Task: estimate the LAK on r2SCAN geometries result for an O atom (bonded to 2 In and 2 Ga at 2.04 to 2.20 Å) in amorphous-phase InGaZnO<sub>4</sub> (defect-free quenched configuration #6) (remark: such values missed their lab check; a learned potential made the glass).
Answer: C_Q (e²qQ/h) of ¹⁷O 2.55 MHz